Calculated properties

Formula & System & Functional & Remark & C_Q(⁷¹Ga) [MHz] \\
\hline
amorphous InGaZnO4 of low density (5.53 g/cm³) & Ga atom (bonded to 4 O at 1.81 to 1.91 Å), defect-free, quenched sample 6 & LAK on r²SCAN geometries & such values missed their lab check; a learned potential made the glass & 14.6 \\